First-principles data

compound, symmetry, case, theory, remark, result
Ni₂CoRuSi₈, P2/m, "biaxial ε_∥ = -1.2%, (001) plane", PET-OMat-S (machine-learned potential), -, cell volume per atom 14 Å3/atom
Ag₄NaBr₅, C2/m, -, PET-MAD-S 1.6 (machine-learned potential), -, enthalpy of formation -0.8 eV atom⁻¹
In2TeS, Ima2, -, PBE, -, enthalpy of formation -0.3 eV atom⁻¹
SnSb2S2Te2, -, sheet, PBEsol, -, frequency of the lowest Γ-point optical mode (negative values denote imaginary frequencies) 30.42 cm^-1
NiPdLu₂Ge₂, Pmmn, -, PBE, -, total magnetic moment per atom 0.0 μB per atom
Ga₄Te₂SeS, P3m1, -, r2SCAN+D3(BJ), -, theoretical band gap 0.2 eV
GeBi₃SbTe₇, P3m1, +2.4% axial strain in the [11-20] direction, LDA, doubtful: the gap is so narrow that the bands may be inverted, average electron effective mass 0.09 m_0
PdTe₂, -, "nanosheet, both in-plane lattice constants changed by +2%", HSE06@PBE, -, electron affinity 4.0 eV